[SevenNet-0 (machine-learned potential)] Tl2TiF6 (P-3m1): B_0 = 25 GPa
[DFT (PBE)] InScYN3 (P3m1, trigonal), (11-20) surface plane, 5.0 Å thick layer: CBM depth below vacuum = 3.14 eV
[PBE+D3(BJ)] ZrPtSe3Te (P3m1), neutral Se-on-Pt antisite, 24-atom cell (remark: doubtful: the average over energy may be far from the value at the Fermi level itself, and can even change the other way): density of states N(E) averaged over approximately E_F ± 0.4 eV = 0.282 states/eV per atom
[r²SCAN+SOC] TaTiSi4 (Amm2, orthorhombic), (010) surface plane, 3.5 Å thick layer (remark: doubtful: it includes the strain energy of another functional's geometry): surface energy = 2.10 J/m²